DFT results

With DFT (r2SCAN), we obtain for Ag3GeF7 (Cm) an occupation n_4d per Ag atom of 9.9, a mean energy of the filled silver 4d states measured from the valence band edge of -1.41 eV, an occupation n_4s per Ge atom of 0.5, a mean energy of the filled germanium 4s states measured from the valence band edge of -9.33 eV, an occupation n_4p per Ge atom of 0.7 and a mean energy of the filled germanium 4p states measured from the valence band edge of -6.61 eV.
With DFT (r2SCAN), we obtain for Fr2AsOF5 (I4mm) an electron DOS effective mass of 0.67 m0, an electron effective density of states (Nc) at 300 K of 1.4e+19 cm^-3, an energy difference between the first and second conduction bands of 2.83 eV, an effective mass of a hole (m*_h) of 3.5 m0, a m_h* (DOS) of 11 m0 and a N_v at 300 K of 8.7e+20 cm^-3.